Sc<sub>3</sub>Te<sub>2</sub>S<sub>2</sub> (C2/m); HSE06 hybrid DFT; density of states within about 0.4 eV of the Fermi level 0.256 states/eV per atom
CuSbN2 (I-42d); r2SCAN meta-GGA; density 6.642 g/cm³; mean distance to the nearest neighbour 2.043 Å; lattice constant a 4.749 Å; lattice constant c 9.458 Å; mean distance from the Sb site to its 4 nearest neighbours 2.033 Å
SnSi<sub>7</sub>C<sub>8</sub> (R3m); DFT-LDA; volume 10.8 Å³ per atom
VFe<sub>4</sub>AlPb<sub>2</sub> (R-3m); PET-OMat-S (machine-learned potential); volume 14.2 Å³ per atom
Ti<sub>5</sub>TaN<sub>6</sub> (P-3m1); HISS; density of states within about 0.4 eV of the Fermi level 0.326 states/eV per atom
Zr<sub>4</sub>PtCu (P4/mmm); DFT (PBEsol); density of states within about 0.4 eV of the Fermi level 0.703 states/eV per atom
Cd<sub>4</sub>HgS<sub>5</sub> (R3m), at 8 GPa; HSE06 hybrid DFT; lowest optical phonon at the zone centre (negative if imaginary) 15.29 cm⁻¹
NaTl<sub>2</sub>NbSe<sub>4</sub> (I-42m); vdW-DF-cx; formation energy -0.75 eV per atom
RbLiSnCl<sub>6</sub> (P312), at 2 GPa; BLYP; computed band gap 3.06 eV
B1 AgCl, +1.6% uniaxial strain along [111]; r2SCAN meta-GGA; static dielectric constant 11.0; vs measured: unstrained AgCl (Fm-3m): static permittivity = 11.1
SrMgAl4 (P6/mmm), +2% uniaxial strain along [11-20]; rVV10; computed band gap 0.00 eV
Ti<sub>4</sub>RuPd (P4/mmm); PET-OMat-S (machine-learned potential); shear modulus (Hill average) 64.68 GPa; Young's modulus (Hill average) 169.1 GPa; elastic constant C11 242.7 GPa; elastic constant C12 103.6 GPa; elastic constant C13 110.1 GPa; elastic constant C33 188.9 GPa
InYTe<sub>2</sub> (Cm); r2SCAN meta-GGA; volume 34.5 Å³ per atom
WMo3N4 (Pmm2); MACE-MPA-0 (machine-learned potential); volume 9.9 Å³ per atom
Ti<sub>4</sub>SiSn (C2/m); DFT (PBEsol); longitudinal speed of sound in a polycrystal 6.034 km/s; transverse speed of sound in a polycrystal 3.120 km/s; elastic Debye temperature 409.3 K
BiAsTe3 (P21/m); optB86b-vdW (remark: doubtful: it includes the strain energy of another functional's geometry); formation energy -0.06 eV per atom
Bi<sub>12</sub>SnO<sub>20</sub> (I23), -3.6% uniaxial strain along [111]; DFT (PBEsol) (remark: without LO-TO splitting); highest zone-center phonon 623 cm⁻¹
C<sub>2</sub>Si<sub>3</sub> (C2/m); HSE06 hybrid DFT; density of states within about 0.2 eV of the Fermi level 0.104 states/eV per atom
TiSi<sub>5</sub>C<sub>6</sub> (P3m1); r²SCAN+D3(BJ); volume 10.7 Å³ per atom
Ba<sub>4</sub>SiGeO<sub>8</sub> (Pmn2<sub>1</sub>), at 16 GPa; HSE06 hybrid DFT (remark: without LO-TO splitting); highest zone-center phonon 992 cm⁻¹
InGa3Te2Se2 (R3m), -1% biaxial strain in the (0001) plane; r²SCAN+D4; volume 28.4 Å³ per atom
YScAg4 (C2/m); HSE06 hybrid DFT; lowest optical phonon at the zone centre (negative if imaginary) 75.99 cm⁻¹
Rb<sub>3</sub>AuI<sub>2</sub> (I4/mmm); DFT-LDA; lowest optical phonon at the zone centre (negative if imaginary) 15.97 cm⁻¹; mean electronic relative permittivity 3.349; long-wavelength refractive index (mean over directions) 1.830; birefringence (extraordinary less ordinary index) -0.005
Nb<sub>2</sub>Ag (P4/nmm); MACE-MPA-0 (machine-learned potential); lowest optical phonon at the zone centre (negative if imaginary) 80.46 cm⁻¹
BaLaTe<sub>2</sub> (P4/mmm); HSE06 hybrid DFT; computed band gap 0.00 eV
Ag2PbBr4 (C2/m), +0.75% biaxial strain in the (010) plane; TASK; computed smallest direct gap 3.899 eV
ScCuCoGa (F-43m); SevenNet-0 (machine-learned potential); lowest optical phonon at the zone centre (negative if imaginary) 88.38 cm⁻¹
AuRhCu<sub>2</sub> (P4/mmm); r2SCAN meta-GGA; formation energy 0.04 eV per atom
Na<sub>2</sub>PdH<sub>6</sub> (Fm-3m), +1% uniaxial strain along [001]; r²SCAN+D3(BJ); lowest optical phonon at the zone centre (negative if imaginary) 152.0 cm⁻¹; mean electronic relative permittivity 3.382; long-wavelength refractive index (mean over directions) 1.839; birefringence (extraordinary less ordinary index) -0.002
InBAl2Sb4 (I-4); r2SCAN meta-GGA; computed band gap 0.77 eV
D022 MoNi<sub>3</sub>; DFT (PBEsol) (remark: without LO-TO splitting); highest zone-center phonon 264 cm⁻¹
Nb<sub>2</sub>Pt (I4/mcm), at 6 GPa; r2SCAN meta-GGA; volume 17.3 Å³ per atom